Calculated properties

Calculations on Nb3CN2 [Amm2] with MACE-MPA-0 (machine-learned potential) yield an atomic volume of 11.8 Å^3/atom.
With DFT (PBEsol), we obtain for indium vanadate (InVO4) [Cmcm] an enthalpy of formation of -2.12 eV/atom.
With r2SCAN+D3(BJ)+SOC, we obtain for BaCa4Cd [P4/mmm] an enthalpy of formation of -0.10 eV/atom.
Calculations on TiTa3Si2 [Fmm2] with PET-OMat-S (machine-learned potential) yield an atomic volume of 16.0 Å^3/atom.
With DFT (PBEsol), we obtain for NaSr2InI2Br4 [P1] (at 0.5 GPa) an atomic volume of 37.0 Å^3/atom.
Calculations on W2Mo2S7Se [P3m1] (ε_biax = +1.5% in the (0001) plane, all other strains zero) with HSE06+D3(BJ) yield a calculated band gap of 0.85 eV.
Calculations on HIrS2 [P3m1] with DFT (PBEsol) yield an elastic constant C13 of 17.61 GPa, an elastic constant C33 of 26.63 GPa, an elastic constant C44 of 4.59 GPa and a polycrystalline Poisson's ratio ν (Hill average) of 0.294.
With HSE06 hybrid DFT, we obtain for ScAl4P5 [I-4] (lattice fixed to that of ScAl4As5) a calculated band gap of 2.57 eV.
With DFT (PBEsol), we obtain for ZnAlPS [R3m] a softest optical mode frequency at q = 0 (negative if unstable) of 85.04 cm^-1, an average electronic part of the relative permittivity of 7.152, a phonon thermal conductivity κ_ph in the plane normal to c at 300 K of 22.42 W/m·K, a direction-averaged n(0) of 2.674 and an extraordinary minus ordinary refractive index of 0.004.
With DFT (PBEsol), we obtain for SrZn2F6 [P-31m] an elastic constant C33 of 84.16 GPa, an elastic constant C44 of 36.35 GPa, a polycrystalline Poisson's ratio ν (Hill average) of 0.342, an isotropic aggregate V_P of 4.962 km/s, a transverse acoustic velocity v_T in polycrystalline form of 2.433 km/s and a Debye temperature from elastic constants of 336.7 K.
Calculations on Mg2HgSSe2 [P3m1] with SevenNet-0 (machine-learned potential) yield an enthalpy of formation of -0.91 eV/atom.
With HSE06 hybrid DFT, we obtain for Ru2Cu [R32] (lattice fixed to that of Ru2Pt) a calculated band gap of 0.00 eV.
With HSE06 hybrid DFT, we obtain for RbAg2AuS2 [C2/m] (-0.8% isotropic strain within the (010) plane) a calculated band gap of 2.54 eV.
Calculations on Sc2NS [P63/mmc] with DFT (PBEsol) yield a density of states within about 0.2 eV of the Fermi energy of 0.390 states/eV per atom, a G_Hill of 111.0 GPa, a VRH Young's modulus of 267.7 GPa, an elastic constant C11 of 284.0 GPa, an elastic constant C12 of 78.97 GPa and an elastic constant C13 of 83.67 GPa.
Calculations on La4N3 [I4/mmm] with DFT-LDA yield an atomic volume of 19.9 Å^3/atom.
Calculations on BCT-zinc oxide (uniaxial strain ε = +0.8% along [001]) with evGW0@r2SCAN yield a calculated band gap of 2.76 eV. When unstrained ZnO (phase not stated) is measured, the band gap is 3.4 eV (bulk, experimental value).
Calculations on TaIr2In [I4/mmm] with HSE06 hybrid DFT yield an enthalpy of formation of -0.57 eV/atom.
With HSE06 hybrid DFT, we obtain for mercury telluride (HgTe) [P42/mnm] (+1.5% isotropic strain within the (001) plane) a calculated band gap of 0.00 eV. As measured, unstrained HgTe (F-43m) has a band gap of 0.0 eV (300 K).
With DFT (PBEsol), we obtain for SrAg2P4 [I4/mmm] (lattice fixed to that of SrPd2P4) a density of states within about 0.2 eV of the Fermi energy of 0.383 states/eV per atom.
With HISS, we obtain for InAl5AsSb5 [P3m1] a calculated band gap of 1.50 eV.
Calculations on AlB2-type TiB2 [P6/mmm] (-2.25% uniaxial strain along [11-20]) with MS1 yield a density of states within about 0.2 eV of the Fermi energy of 0.131 states/eV per atom, a total energy per atom referenced to zero strain of 9.136 meV atom⁻¹ and a uniaxial stress (tension positive) of -15.37 GPa.
With WC, we obtain for Ta2HfB6 [P6/mmm] an atomic volume of 9.3 Å^3/atom.
With r2SCAN meta-GGA, we obtain for WPtAg [P4/nmm] (remark: without LO-TO splitting) a highest phonon wavenumber at q = 0 (without LO–TO splitting) of 219 cm^-1.
Calculations on CdPbO3 [R-3] with HSE06 hybrid DFT yield a calculated band gap of 1.26 eV.
Calculations on MgZrIrAl [F-43m] with r2SCAN meta-GGA yield an enthalpy of formation of -0.75 eV/atom.
Calculations on BeAl2Te3Se [P1] (uniaxial strain ε = +1.5% along [100]) with PET-MAD-S 1.6 (machine-learned potential) yield an atomic volume of 27.6 Å^3/atom.
With DFT (PBEsol), we obtain for Sr3Sc2O5Te [P4/mmm] an enthalpy of formation of -3.03 eV/atom.
Calculations on PdAuMg [I4mm] with r2SCAN meta-GGA yield an enthalpy of formation of -0.53 eV/atom.
With r2SCAN meta-GGA, we obtain for YGa4AlAs6 [P3m1] an enthalpy of formation of -0.55 eV/atom.
With DFT (PBEsol), we obtain for Fe2CoGe [P4/mmm] (remark: without LO-TO splitting) a highest phonon wavenumber at q = 0 (without LO–TO splitting) of 293 cm^-1.
Calculations on KLiCu2Br4 [I222] with PET-OMAD-S (machine-learned potential) yield an atomic volume of 26.7 Å^3/atom.
With r2SCAN+SOC, we obtain for Hf2TiRh3 [P4/mmm] a density of states within about 0.2 eV of the Fermi energy of 0.913 states/eV per atom.